We ran LDA on a freestanding sheet of monoclinic Se4SnTi (space group P2/m, No. 10) (1L nanosheet) and found that its work function is 5.71 eV.
We ran PBE on RuPtCu2Al4 (space group Cmm2) and found that its density of electronic states g(E) within roughly 0.4 eV on either side of the Fermi level is 0.097 states/eV per atom.
When akimotoite (magnesium metasilicate) (space group R-3, No. 148) is calculated with RPBE (remark: doubtful: it includes the strain energy of another functional's geometry), the heat of formation is -2.43 eV per atom. As measured, MgSiO3 (R-3) has a formation enthalpy of -1490 kJ/mol, or -3.0875 eV/atom (ilmenite, 298 K).
When 2H-Si0.5Ge0.5 is calculated with GW (G0W0@PBE), the theoretical bandgap is 0.94 eV. Experiment gives Si0.5Ge0.5 (alloy, amorphous) an optical gap of 1.45 eV (film, hydrogenated a-Si,Ge:H, about 50 at.% Ge, glow discharge, Tauc plot).